With MACE-MPA-0 (machine-learned potential), we obtain for BeZnO2 (space group I-42d) a ΔEf of -2.2 eV atom⁻¹. With PBEsol, we obtain for CsWN2F (space group P4/mmm) a ΔEf of -0.7 eV atom⁻¹. Calculations on Ga6PAs2Sb3 (space group Pm) with PBEsol+D3(BJ) (remark: doubtful: it includes the strain energy of another functional's geometry) yield a ΔEf of -0.1 eV atom⁻¹. With PBE, we obtain for Sc6Cr16Au7 (space group Fm-3m) a ΔEf of 0.2 eV atom⁻¹.